{"compound": "VN", "space_group": "P-6m2", "system": "K impurity, rich limits from the elemental reference phases or the onset of spontaneous vacancy formation, neglecting secondary compound phases", "method": "r²SCAN", "remark": "this method missed its lab check; a structure wasn't relaxed in its final electronic state; this route is in doubt", "equilibrium activation energy for diffusion by the V vacancy mechanism, relative to its most stable site (V-rich limit) [eV]": 6.30, "activation energy for V-vacancy-mediated diffusion at equilibrium under N-rich conditions, referenced to the most stable site [eV]": 3.59}
{"compound": "V2N", "space_group": "P-31m", "system": "Si impurity, rich limits from the elemental reference phases or the onset of spontaneous vacancy formation, neglecting secondary compound phases", "method": "optB86b-vdW on r²SCAN geometries", "remark": "the same calculation in r2SCAN missed its lab check", "equilibrium activation energy for diffusion by the V vacancy mechanism, relative to its most stable site (V-rich limit) [eV]": 5.05, "activation energy for V-vacancy-mediated diffusion at equilibrium under N-rich conditions, referenced to the most stable site [eV]": 3.25}